Computed values

1. OsCu2Cl6 (#148): r²SCAN+rVV10 density of states at the Fermi energy including spin-orbit interaction 0.17 per eV per atom, atomization energy per atom with SOC 3.37 eV/atom
2. AgNiTe (F-43m): r2SCAN modulus of rigidity (G) 19.7 GPa, Young's modulus of elasticity 55.4 GPa, ν 0.40, mass per unit volume 8.60 g/cm^3, K 95.2 GPa, universal anisotropy 0.17
3. Sn7Mg3 (#12): r2SCAN C44 16.1 GPa, C55 6.9 GPa, C66 1.7 GPa, C15 3.5 GPa, C25 1.2 GPa, C35 2.5 GPa
4. MnTa2Se4 (C2/m): r2SCAN d_NN(Ta–Se) 2.59 Å, d_NN(Mn–Se) 2.61 Å
5. AlCu6Mg5 (#71): r2SCAN density of states at the Fermi level 0.25 per eV per atom
6. Zn5Ho (#194): r2SCAN ΔE_f -0.33 eV/atom
7. RuMg2YbH8 (#164): r2SCAN ⟨V_Bader⟩(Yb) 16.7 Å³, ⟨V_Bader⟩(Mg) 5.5 Å³, ⟨V_Bader⟩(Ru) 17.2 Å³, ⟨V_Bader⟩(H) 8.4 Å³
8. RuCrV2 (#123): r2SCAN V 3d orbital occupancy per atom 3.8, normalized first moment of the occupied V 3d projected density of states about E_F -2.36 eV, Cr 3d orbital occupancy per atom 5.2, normalized first moment of the occupied Cr 3d projected density of states about E_F -2.08 eV, Ru 4d orbital occupancy per atom 7.3, normalized first moment of the occupied Ru 4d projected density of states about E_F -3.44 eV
9. InFe2I6Cl2 (#1): r²SCAN+U+rVV10 atomic volume 38.9 Å3/atom
10. Al2La2Si (#63): r2SCAN C11 119 GPa, C12 31.5 GPa, C13 45.7 GPa, C22 145 GPa, C23 41.4 GPa, C33 115 GPa
11. K2MnHf2Te6 (C2/m): r²SCAN+rVV10 mean atomic spin moment of manganese including its induced spin density 5 μ_B
12. TiZrTe (#62): r2SCAN atomic volume 20.3 Å3/atom